Simulation summary

gaseous WFCl5⁺, doublet, cation of: pentachlorofluorotungsten | ωB97X-D3(BJ) | W–F separation 1.834 angstrom | shortest center-to-ligand W-Cl distance 2.187 angstrom | maximum centre-to-ligand W–Cl distance 2.406 angstrom | smallest Cl–W–Cl valence angle 64 degrees | ∠(Cl–W–Cl)_max 157 degrees | minimum bond angle θ(Cl–W–F) 84 degrees
hexagonal AlN [P63mc, no. 186], wurtzite, at a fixed hydrostatic pressure of 8 GPa | r2SCAN meta-GGA | length of lattice vector a 3.071 angstrom | c-axis lattice parameter 4.909 angstrom
amorphous InGaZnO4, O atom (bonded to 3 In and 1 Zn at 2.07 to 2.17 Å), defect-free, quenched sample 7 | LAK on r2SCAN geometries (remark: such values missed their lab check; a learned potential made the glass) | electric quadrupole coupling constant C_Q of the O-17 nucleus -1.79 MHz
the reaction Al(CH3)2ClI* → Al(CH3)2Cl* + I* on Al-terminated θ-CuAl2(001) precovered with 8.2 Cl per nm², 1.46 nm² cell | rev-vdW-DF2 (remark: this method missed its lab check on clean surfaces' barriers; the surface itself rearranges; the layer rearranges into a higher form than its reference, and a lower one may exist; only an estimate, as no saddle converged) | barrier height from the adsorbed reactant to the transition state 0.36 eV | reverse activation barrier from the separately adsorbed products 0.31 eV
Pca2_1 Hf0.5Zr0.5O2 (111) slab in vacuum (8 cation layers), c-axis polarization, alternating hafnium and zirconium planes, uptake of 1 OH⁻ per 45 Å² on the positive face and as many H⁺ on the negative face | r2SCAN+rVV10 (remark: not checked against measurements) | average cation–OH bond length for 2-fold coordinated OH on the positive polar surface 2.26 angstrom | average Bader charge q_B of OH bridging 2 cations on the positively polarised face -0.69 e
alpha-quartz SiO2, complex of a B-on-Si substitution and a B-on-Si substitution, most stable geometry for each charge state | r2SCAN meta-GGA (remark: the supercell may bias an open shell's anisotropy; not checked against measurements) | lowest of the three principal elastic dipole components, charge -1, Fermi level pinned to the VBM (positive = lattice dilation) -9.0 eV | middle eigenvalue of the elastic dipole tensor, charge state -1, E_F at the valence band maximum (positive for lattice expansion) -6.4 eV | largest principal elastic dipole component, q = -1, Fermi level referenced to and set at the VBM (positive sign for lattice dilation) -3.2 eV
diamond cubic Si [Fd-3m], N on Si's site, in its lowest form at each charge | HSE06 hybrid DFT | (+/0) thermodynamic transition level above the valence band edge 0.48 eV | shift per unit pressure of the (+1/0) defect level measured from the valence band edge, E_T − E_V 47 meV/GPa | pressure dependence of the (+1/0) level depth below E_C, d(E_C − E_T)/dP -65 meV/GPa; vs experiment: Si (Fd-3m): defect level below the conduction band = 0.045 eV (for N, donor, electrical)
silicon dangling bond back-bonded to three nitrogen atoms near the interface of Si3N4 on polar Al0.25Ga0.75N faces, 5.1 Å into the amorphous Si3N4 from interface 2, the N face, (000-1), of Al0.25Ga0.75N against Si3N4, total charge 0, reaction: Si-H + HF → Si-F + H2 | r2SCAN meta-GGA (remark: one path at one site in one model; not checked against measurements) | E_rel of the initial state (ref. charge-neutral passivated site alone and free HF) 0.03 eV | saddle-point energy measured from the neutral passivated site and a gas-phase HF molecule at infinite separation 1.71 eV | E_final − [E(isolated neutral passivated site) + E(HF, gas)] 1.00 eV | reaction energy referenced to isolated reactants, with the products fully separated -1.33 eV
ligand exchange in water ([Au(H2O)2]⁺ + C3H3N2⁻ ⇄ [Au(C3H4N2)(OH)] + H2O), ligand, in any protonation state: imidazole | DLPNO-CCSD(T)/CBS//B3LYP-D4 plus ωB97M-V/SMD solvation with no outer waters (remark: the same calculation in ωB97M-V/SMD missed its lab check; the method's mean absolute error on like measurements is 9.5 log units) | binding constant expressed as log10 K at 25 °C 29.6
F⁺ fragment ion production via e⁻ + GaF2 → GaF + F⁺ + 2e⁻ in the gas phase | B2GP-PLYP-D3(BJ)//ωB97X-D3(BJ) (remark: not checked against measurements) | thermochemical reaction threshold ΔE(0 K) 20.29 eV
Cl on O's site in amorphous In-Zn oxide (In:Zn = 1:1) | HSE06 hybrid DFT (remark: a learned potential made the glass; not checked against measurements; some sites trap no further electrons; some of its traps are shallow in r2SCAN, and may ionise in a larger cell) | site-to-site variation (standard deviation) of the +1/-1 defect level 0.32 eV
monoclinic (P21/c) ZrO2 with Ge on 25% of the cation sites, stress-free, one quasi-random Zr24Ge8O64 cell | r2SCAN+rVV10 (remark: not checked against measurements; the monoclinic phase is strongly distorted) | tr(ε_∞)/3 4.75
the gas-phase reaction Ge(mmp)2 → Ge(mmp) + mmp, mmp: 1-methoxy-2-methyl-2-propoxo | PBE0-D3(BJ) (remark: not checked against measurements) | reaction enthalpy for bond cleavage at 298 K 378.6 kJ/mol | reaction entropy at 298 K and 1 bar 225 J/(mol K)
gas-phase reaction Si3H8 → SiH3SiHSiH3 + H | ωB97M(2)//PBE0-D3(BJ) (remark: not checked against measurements) | 298 K enthalpy of reaction 363.9 kJ/mol
clean GaSb(110), reaction Si (adatom) + Ga (top layer) → Si (top layer) + Ga (adatom) (an adatom's exchange into the top layer), 1.58 nm² cell | RPBE//r2SCAN+rVV10 (remark: not checked against measurements) | energy change of the reaction -0.80 eV
Cl⁻ production by DEA to gas-phase AlCl(NH3) with Al(NH3) as the neutral fragment | PBE0-D3(BJ)//ωB97X-D3(BJ) (remark: not checked against measurements; a structure keeps a stray imaginary mode) | thermochemical reaction threshold ΔE(0 K) 1.52 eV
Ti(N(CH3)2)2(HCl)N adsorbed on N/Ti-terminated TiN(100) | rev-vdW-DF2 (remark: this method missed its lab check; some starts fell apart, so it may be short-lived) | ΔE_form, energy zero set by solid Ti and CH4, NH3, HCl and H2 gases 2.73 eV
reaction 5 AlH3(N(CH3)3)(g) + TiF4(g) → Al3Ti(s) + 2 AlHF2(g) + 5 N(CH3)3(g) + 13/2 H2(g) | ωB97M-V with measured sublimation enthalpies and rev-vdW-DF2's formation energy of the solid (remark: this method missed its lab check) | change in enthalpy on reaction, ΔH, at 298 K -0.51 eV
4H-SiC [P63mc], Co on Si's site, 4H polytype, hexagonal (h) Si site, charge -2, 3 unpaired electrons | PBEsol (partly with r2SCAN force constants) + T-matrix (remark: not checked against measurements; the defect's scattering is probably a little low; a weak resonance can come from the cell's size; leaves out scattering by the defect's spin or reorientation; from a small supercell, whose images affect the defect strongly) | resonant frequency of phonon–defect scattering 5.5 THz
free pair of neutral chlorine and cobalt atoms, lowest electronic state found, relative to the separated-atom limit | scalar-relativistic Hartree-Fock (remark: not checked against measurements) | energy relative to the separated atoms at R = 1.1 Å 42.85 eV | energy relative to the separated atoms at R = 1.2 Å 28.64 eV | energy relative to the separated atoms at R = 1.3 Å 18.75 eV | energy relative to the separated atoms at R = 1.4 Å 11.96 eV | energy relative to the separated atoms at R = 1.5 Å 7.024 eV | energy relative to the separated atoms at R = 1.6 Å 3.444 eV
hydroxylated m-ZrO2(-111) with 4.5 bridging OH/nm², reaction Mo(NMe2)4 → Mo(NMe2)3* + NMe2* (with further changes of bonds; Mo(NMe2)4 = tetrakis(dimethylamido)molybdenum), lateral cell area: 1.33 nm² | r2SCAN+rVV10 (remark: this method missed its lab check on barriers; a lower path may exist; its electronic state is in doubt) | transition-state energy relative to the separated reactants -0.29 eV
amorphous In-Ga-Zn oxide (In:Ga:Zn = 1:1:4), Zn atom (neighbours O at 1.87, 1.88, 2.07 and 2.21 Å; nearest metal Zn at 2.88 Å; 2.3 Å from the defect) at an O vacancy (charge +2; the missing O was bonded to 1 Ga and 3 Zn; nearest metals Zn at 1.8 Å, Zn at 2.3 Å, Zn at 2.3 Å, Ga at 2.3 Å and Ga at 3.2 Å) | r2SCAN meta-GGA (remark: not checked against measurements; a learned potential made the glass; includes a lasting rearrangement of the glass; without the cell's charged background, about 0.2 eV higher per unit of positive charge; with the core hole its sign may differ) | Zn 1s BE shift (initial state only) vs. mean Zn BE of the defect-free film -0.05 eV | defect-induced initial-state shift in the Zn 1s binding energy of the same atom -1.17 eV
aqueous cleavage of the Si-Si bond of SiH-Si under the dimer of a nine-atom cage cut from Si(100) and capped with H (a cluster model of silicon) by HF, with 3 extra explicit water molecules and 1 M etchant, via a direct route with no adduct, other than the lowest route identified | ωB97M-V/SMD//B3LYP-D4 (remark: this method missed its lab check) | free energy of activation ΔG_act (25 °C, max. rise from reactants or any prior minimum) 118.9 kJ/mol
Cu(111) (clean surface), reaction HfCp2Cl2 → C10H9Cl2Hf* + H* (by C-H scission; HfCp2Cl2 = dichlorobis(cyclopentadienyl)hafnium), lateral cell area: 0.88 nm² | RPBE//r2SCAN+rVV10 (remark: r2SCAN+rVV10 missed its lab check on barriers) | barrier height measured from the adsorbed state 2.51 eV | transition-state energy relative to the separated reactants 2.92 eV
gas-phase reaction Ru(EtCp)(dmpd) + Si(OH)(NH2)3 → Ru(OSi(NH2)3)(EtCp) + Hdmpd, second reactant: a molecular model of a silanol on nitride; surface modeled: silicon nitride; Hdmpd: 2,4-dimethyl-1,3-pentadiene, dmpd: 2,4-dimethylpentadienyl | ωB97X-D3(BJ) | d(Ru-C) for the reacting bond of reactant 1 2.13 angstrom | BO_Mayer(Ru–C) of the reacting bond in reactant 1 2.96 | atomic charge of Ru in the first reactant from Hirshfeld population analysis 0.34 e | d(H–O) of the reacting bond in the second reactant 0.96 angstrom | Mayer bond order in reactant 2 of the H–O bond involved in the reaction 0.94
amorphous In-Zn oxide (In:Zn = 1:2), H atom (neighbours Zn at 1.82 Å (which has 3 O), In at 1.95 Å (4 O), In at 2.17 Å (5 O); nearest O at 2.73 and 2.76 Å) at an O vacancy holding two H (charge +1; as two H on metals; the missing O was bonded to 2 In and 2 Zn; nearest metals Zn at 1.9 Å, In at 2.1 Å, In at 2.3 Å, Zn at 3.0 Å and Zn at 3.4 Å) | HSE06 on r2SCAN geometries (remark: a learned potential made the glass; this form is never the stable one in HSE06) | isotropic ¹H HFCC 20.3 MHz | smallest-magnitude eigenvalue of the ¹H hyperfine matrix 17.0 MHz | ¹H HFCC (intermediate-magnitude principal component) 17.9 MHz | ¹H hyperfine coupling tensor principal component (largest in magnitude) 25.9 MHz
gaseous Hf(NMe2)3(NEtMe)⁺, doublet, cation of: tris(dimethylamido)(ethylmethylamido)hafnium | ωB97X-D3(BJ) | highest sum of Hirshfeld atomic spin populations over one dimethylamido ligand 0.05 | Hirshfeld spin population of the ethylmethylamido group 0.93
O at the coincidence-site interface formed by joining Mo(110) to Ti(0001), lowest-energy interstitial configuration, solute areal density 1/(1.05 nm²), 15-to-14 surface-cell match at 0.4° rotation, Ti strained 1.4% and -0.6% to fit | r2SCAN meta-GGA (remark: not checked against measurements; an idealized interface, with no sites tried inside the Ti; the partner has distorted; a lower, rearranged form isn't counted) | solute trapping energy relative to an interstitial site in bulk Mo, negative if trapped -4.80 eV
tetragonal Pt5AlP [P4/mmm, no. 123], at the r2SCAN equilibrium geometry | LAK | ρλ along the a axis at constant λ 44.2 ×10⁻¹⁶ Ω m² | (ρ₀λ)_c, constant mean free path 31.4 ×10⁻¹⁶ Ω m² | ρ_0λ from the directionally averaged conductivity in the constant-mean-free-path approximation 38.9 ×10⁻¹⁶ Ω m²
cubic C [Fd-3m, no. 227], substitutional Y atom, charge state q = 0, spin S = 1/2 | PBEsol (partly with r2SCAN force constants) + T-matrix and Boltzmann transport (remark: the same calculation in r2SCAN missed its lab check; leaves out scattering by the defect's spin or reorientation; from a small supercell, whose images affect the defect strongly; rough, as an atom is too loosely held to be harmonic; rough, as its distortion may be an artifact of one k-point) | phonon thermal conductivity at 300 K and a defect density of 1 × 10¹⁷ cm⁻³ 2290 W m-1 K-1 | 300 K lattice thermal conductivity at a defect density of 1E18 cm-3 2080 W m-1 K-1 | lattice thermal conductivity at 300 K for a defect concentration of 1 × 10¹⁹ cm⁻³ 1260 W m-1 K-1 | κ_latt(300 K) at a defect concentration of 1×10²⁰ cm⁻³ 328 W m-1 K-1
tetragonal SnP | RPBE | length of lattice vector a 3.891 angstrom | c-axis lattice parameter 6.205 angstrom; vs experiment: a = 3.831, c = 5.963 Å (GeP type, tetragonal, high-pressure phase quenched to ambient, powder X-ray diffraction)
free pair of neutral aluminum and chromium atoms, lowest electronic state found, relative to the separated-atom limit | scalar-relativistic MP2 (remark: not checked against measurements; less sure, as one determinant describes the pair poorly) | energy relative to the separated atoms at R = 0.9 Å 103.4 eV | energy relative to the separated atoms at R = 1.2 Å 26.39 eV | energy relative to the separated atoms at R = 1.3 Å 18.58 eV | energy relative to the separated atoms at R = 1.4 Å 11.31 eV